Within rev-vdW-DF2, CH3CH2CH2CH2 adsorbed on Rh(111) (remark: this method missed its lab check) is found to have a formation energy with CH₄(g) and H₂(g) as reference states of 1.97 eV.
Ni(CH₂CHCH₂)(CH₂CHCH) on Si-terminated NiSi₂(111) was studied in optB88-vdW//rev-vdW-DF2 (remark: the same calculation in rev-vdW-DF2 missed its lab check), where its E_form (ref. Ni(s), CH₄(g), H₂(g)) equals 4.75 eV.
O_i in a-In-Ga-Zn-O (In:Ga:Zn = 4:1:1) (at a site where it rests at charge 0 as a peroxide ion, with O bonded to In at 2.12 Å, In at 2.29 Å, and O bonded to Ga at 2.07 Å, In at 2.17 Å, In at 2.49 Å, Fermi level at the conduction band minimum, against ½O2) was studied in HISS (remark: a learned potential made the glass; not checked against measurements, and a related check on crystals missed; one site in one model), where its formation energy in charge state 0 equals 0.64 eV.
Within RPBE//rev-vdW-DF2, Mo((CH3)3CN)Cl adsorbed on Mo(110) (remark: the same calculation in rev-vdW-DF2 missed its lab check) is found to have an energy of formation from Mo(s), CH₄(g), NH₃(g), HCl(g) and H₂(g) of 2.35 eV.
AlHI adsorbed on Al/Ir-terminated IrAl(110) was studied in optB88-vdW//rev-vdW-DF2 (remark: the same calculation in rev-vdW-DF2 missed its lab check; a bond is so stretched that an adsorbate may be little more than its pieces; some starts fell apart, so it may be short-lived), where its formation energy with respect to solid Al and gas-phase HI equals -3.43 eV.
Within RPBE//rev-vdW-DF2, TaF₂(ads) on nitrogen-terminated ε-TaN(10-11) (remark: the same calculation in rev-vdW-DF2 missed its lab check) is found to have an E_form (ref. Ta(s), HF(g), H₂(g)) of -3.08 eV.
an isolated surface vacancy on fcc-Cu(210) (non-reconstructed surface) was studied in r2SCAN (remark: not checked against measurements; this ideal face wouldn't be stable in equilibrium), where its energy of formation, E_f, measured from the bulk equals 0.06 eV.
CHCHCHCHC adsorbed on Al-terminated θ-CuAl2(001) was studied in r2SCAN+rVV10//rev-vdW-DF2 (remark: the same calculation in rev-vdW-DF2 missed its lab check), where its formation energy with CH₄(g) and H₂(g) as reference states equals 6.42 eV.
Within HSE06 (relaxed in HSE06), the O-site N dopant in amorphous InGaZnO (In/Ga/Zn = 1/2/1) (on a threefold O site with Ga (1.82, 1.87 Å) and In (2.08 Å) neighbors in the defect-free host, Fermi energy at the conduction band edge, with respect to ½N₂ and ½O₂) (remark: a learned potential made the glass; not checked against measurements, and a related check on crystals missed; one site in one model) is found to have a formation energy in charge state +1 of 6.22 eV, a formation energy in charge state 0 of 4.60 eV and a formation energy in charge state -1 of 3.93 eV.
the O₂ interstitial in amorphous In-Ga oxide with a cation ratio of In:Ga = 1:2 (at a site next to a void, relaxing in charge state 0 to triplet O₂ with one O–Ga bond of 2.26 Å and the other O not bonded to any metal, Fermi level at the CBM, relative to O₂ gas) was studied in r2SCAN (remark: a learned potential made the glass; not checked against measurements, and a related check on crystals missed; without dispersion; one site in one model), where its formation energy in charge state 0 equals 1.31 eV, its formation energy in charge state -1 equals 0.27 eV and its formation energy in charge state -2 equals 0.01 eV.
one H sitting in an O vacancy of amorphous In-Zn oxide having In:Zn = 5:1 (mean over sites, EF = E_CBM, vs. ½O₂ and ½H₂) was studied in HISS (remark: a learned potential made the glass; not checked against measurements; some of its traps are shallow in r2SCAN, and may ionise in a larger cell), where its formation energy in charge state -1 equals 4.63 eV.
Within rev-vdW-DF2, Co(iPr-amd) adsorbed on Co/Si-terminated CoSi(100) (iPr-amd: N,N'-diisopropylacetamidinate) (remark: this method missed its lab check) is found to have an energy of formation from Co(s), CH₄(g), NH₃(g) and H₂(g) of 5.41 eV.
Al(C₂H₅)₃Cl on Al-terminated Al₃Ta(110) was studied in optB88-vdW//rev-vdW-DF2 (remark: the same calculation in rev-vdW-DF2 missed its lab check), where its energy of formation from Al(s), CH₄(g), HCl(g) and H₂(g) equals 1.24 eV.
Within DD-PBE0, oxygen interstitial (O_i) in amorphous In-Zn oxide with In:Zn = 1:1 (at a site where it rests at charge 0 as a peroxide ion, with O bonded to Zn at 1.97 Å, In at 2.33 Å, In at 2.40 Å, and O bonded to In at 2.17 Å, Zn at 2.35 Å, In at 2.38 Å, Fermi level at the conduction band minimum, against ½O2) (remark: a learned potential made the glass; not checked against measurements, and a related check on crystals missed; one site in one model) is found to have a formation energy in charge state 0 of 0.83 eV and a formation energy in charge state -2 of -0.67 eV.
Within optB88-vdW//rev-vdW-DF2, CH₃N(CH)CH₃ adsorbate on Ni-terminated δ-Ni₂Si(100) (lattice axes b < a < c) (remark: the same calculation in rev-vdW-DF2 missed its lab check) is found to have a formation energy E_f with respect to gaseous CH₄, NH₃ and H₂ of 2.57 eV.
Within optB88-vdW//rev-vdW-DF2, Ru(cod)(CO)2 adsorbed on Ru(0001) (cod: 1,5-cyclooctadiene) (remark: the same calculation in rev-vdW-DF2 missed its lab check) is found to have an energy of formation from Ru(s), CH₄(g), H₂O(g) and H₂(g) of 8.50 eV.